Simulation summary

At the PET-MAD-S 1.6+D3(BJ) (machine-learned potential) level, ordered InSe$_{0.75}$S$_{0.25}$ (Cm, monoclinic) (+3% equibiaxial strain in (100)) shows an elastic strain energy of 13.54 meV/atom and an avg. in-plane stress (+ = tension) of 2.330 GPa. According to GGA-PBE, Li2FeTe2 (P-4m2) (remark: not the ground state) has an atomic volume of 25.9 Å^3/atom. According to DFT-LDA, InAlBN$_{3}$ (Cmcm, orthorhombic) has a calculated energy band gap of 1.20 eV. At the PET-MAD-S 1.6 (machine-learned potential) level, PtNiGe$_{2}$ (Pmc2$_{1}$, orthorhombic) (ε$_{biax}$ = +2.4% in the (001) plane, all other strains zero) shows an elastic strain energy of 13.64 meV/atom and an avg. in-plane stress (+ = tension) of 5.687 GPa. According to PET-OMat-S (machine-learned potential), Hf$_{3}$Ge$_{3}$N$_{8}$ (R3, rhombohedral) has an atomic volume of 13.6 Å^3/atom. At the HSE06@PBE level, ordered Ga$_{0.75}$Al$_{0.25}$P (Cm, monoclinic) (-2% equibiaxial strain in (010)) shows a calculated direct band gap of 2.449 eV. At the DFT-LDA level, RuCoAl$_{2}$ (P4/mmm, tetragonal) (ε = +2% along [110], all other strain components zero) shows a calculated energy band gap of 0.00 eV. According to GGA-PBEsol, La$_{2}$ScTaO$_{7}$ (Cmmm, orthorhombic) (lattice fixed to that of La$_{2}$LuTaO$_{7}$) has a m$_{e}$* of 1.67 m_0. At the HSE level, a free-standing 2D crystal of V$_{2}$O$_{5}$ (vanadium(V) oxide) (uniaxial strain of +3% parallel to the shortest primitive vector, no Poisson relaxation) shows a calculated energy band gap of 3.59 eV. According to MACE-MPA-0 (machine-learned potential), FeCoS$_{2}$ (Imm2, orthorhombic) has a lowest q = 0 optical phonon frequency ν$_{opt}$ (minus sign if imaginary) of -96.62 cm-1. At the GGA-PBE level, ordered Ba$_{0.5}$Sr$_{0.5}$TaO$_{3}$ (P4/mmm, tetragonal) shows an atomic volume of 13.7 Å^3/atom. According to GGA-PBEsol, wurtzite aluminum antimonide (ε$_{biax}$ = -2.25% in the (10$\bar{1}$0) plane, all other strains zero) has a calculated energy band gap of 0.85 eV. Experimentally, unstrained AlSb (F-43m) has a band gap of 1.58 eV (indirect).